Computed values

With PET-MAD-S 1.6 (machine-learned potential), we obtain for Pb2GeSiO8 (Cmm2) (+1.5% biaxial strain in the (010) plane, other dimensions held) an energy relative to the unstrained cell of 7.951 meV/atom and a mean in-plane stress, positive in tension of 7.420 GPa. Calculations on MgCdZnO3 (P3m1, No. 156) (biaxially strained by -2% in the (11-20) plane) with LDA yield an energy relative to the unstrained cell of 7.939 meV/atom and a mean in-plane stress, positive in tension of -6.117 GPa. Calculations on SnGe (Imm2) (+1% biaxial strain in the (010) plane) with r2SCAN yield an energy relative to the unstrained cell of 1.771 meV/atom and a mean in-plane stress, positive in tension of 0.972 GPa. With MACE-MPA-0 (machine-learned potential), we obtain for PdNi3 (Cmmm, No. 65) (biaxially strained by -2.4% in the (100) plane) an energy relative to the unstrained cell of 16.18 meV/atom and a mean in-plane stress, positive in tension of -8.990 GPa. With SevenNet-l3i5+D3(BJ) (machine-learned potential), we obtain for hafnium trisulfide (P2_1/m, No. 11) (biaxially strained by +3% in the (001) plane) an energy relative to the unstrained cell of 10.65 meV/atom and a mean in-plane stress, positive in tension of 2.755 GPa. Calculations on platinum disulfide (P-3m1, No. 164) (biaxially strained by -1% in the (0001) plane) with r²SCAN+rVV10 (remark: doubtful: it relaxed to a cell whose proportions differ from the given one's by over 8%) yield an energy relative to the unstrained cell of 2.496 meV/atom and a mean in-plane stress, positive in tension of -2.160 GPa. Calculations on orthorhombic lithium manganese(III) oxide (biaxially strained by +1.5% in the (010) plane) with PET-OMat-S+D3(BJ) (machine-learned potential) yield an energy relative to the unstrained cell of 3.414 meV/atom and a mean in-plane stress, positive in tension of 3.713 GPa. Calculations on PdNiZn2 (Pmmm, No. 47) ([100], [001] shear strain component = +3.6%) with PET-OMat-S (machine-learned potential) yield an energy relative to the unstrained cell of 3.315 meV/atom and a shear stress of 2.186 GPa. With SevenNet-l3i5+D3(BJ) (machine-learned potential), we obtain for Zn2Hg2S3Se (Pmm2) (+1.6% uniaxial strain along [100]) an energy relative to the unstrained cell of 0.914 meV/atom and a uniaxial stress, positive in tension of 0.775 GPa. Calculations on titanium aluminum carbide 312 MAX phase (ε_biax = -3% in the (0001) plane, all other strains zero) with PET-OMAD-S (machine-learned potential) yield an energy relative to the unstrained cell of 29.75 meV/atom and a mean in-plane stress, positive in tension of -13.61 GPa. Calculations on MnZn4S5 (P3m1) (+4.5% shear strain between [0001] and [1-100]) with MACE-MPA-0 (machine-learned potential) yield an energy relative to the unstrained cell of 2.605 meV/atom and a shear stress of 0.911 GPa. With PET-OMat-S (machine-learned potential), we obtain for ordered Hf0.4Zr0.2Ti0.4N (I4/mmm, No. 139) (biaxially strained by +0.75% in the (001) plane) an energy relative to the unstrained cell of 2.142 meV/atom and a mean in-plane stress, positive in tension of 4.054 GPa. Calculations on Hf2WTiO8 (Cmm2, No. 35) (uniaxially strained by -3.6% along [001], zero transverse strain) with PET-OMat-S (machine-learned potential) yield an energy relative to the unstrained cell of 20.97 meV/atom and a uniaxial stress, positive in tension of -15.60 GPa. With PBE, we obtain for a sheet of Hf2ZrS2Se4 (in-plane εxx = εyy = -1%) an energy relative to the unstrained cell of 2.167 meV/atom and a mean in-plane stress, positive in tension of -0.878 N/m. With MS2, we obtain for A-type Y2O3 (P-3m1) (+3% biaxial strain in the (11-20) plane, other dimensions held) an energy relative to the unstrained cell of 21.52 meV/atom and a mean in-plane stress, positive in tension of 8.443 GPa. With SevenNet-l3i5 (machine-learned potential), we obtain for Be5Fe2Al4 (C2/m, No. 12) (biaxially strained by -1.2% in the (001) plane) an energy relative to the unstrained cell of 2.493 meV/atom and a mean in-plane stress, positive in tension of -3.000 GPa.